{"compound": "AgBiW2O8", "space_group": "C2/m", "method": "DFT-HSE06", "formation energy [eV per atom]": -1.73}
{"compound": "ordered IrIn0.2Al0.8", "space_group": "P4/mmm", "method": "BLYP", "remark": "doubtful: it includes the strain energy of another functional's geometry", "formation energy [eV per atom]": -0.76}
{"compound": "Sc4BBr3Cl2", "space_group": "C2/m", "method": "DFT-r2SCAN", "formation energy [eV per atom]": -1.77}
{"compound": "MnFeCo4Pd2Ni8", "space_group": "Fmmm", "method": "DFT-PBEsol", "formation energy [eV per atom]": 0.02}
{"compound": "Ag6Cu3Al5Sn", "space_group": "Fmm2", "method": "r2SCAN+D3(BJ)", "formation energy [eV per atom]": 0.12}
{"compound": "Fe6SiGe2", "space_group": "P-62m", "method": "SevenNet-0 (machine-learned potential)", "formation energy [eV per atom]": -0.25}
{"compound": "Ba2F5", "space_group": "Ibam", "method": "PET-MAD-S 1.6 (machine-learned potential)", "formation energy [eV per atom]": -3.58}
{"compound": "Ag2Cu7", "space_group": "R-3", "method": "DFT-r2SCAN", "formation energy [eV per atom]": 0.10}
{"compound": "ordered In0.2Al0.8As0.2P0.2Sb0.6", "space_group": "Cm", "method": "DFT-r2SCAN", "formation energy [eV per atom]": -0.36}
{"compound": "Ta4Mo2ZnGa3", "space_group": "Amm2", "method": "DFT-PBEsol", "formation energy [eV per atom]": -0.16}
{"compound": "K4BeP2", "space_group": "R-3m", "method": "DFT-r2SCAN", "formation energy [eV per atom]": -0.52}
{"compound": "Sc3Hf3MnTeSe", "space_group": "P-6", "method": "SCAN+rVV10", "remark": "doubtful: it includes the strain energy of another functional's geometry", "formation energy [eV per atom]": -0.66}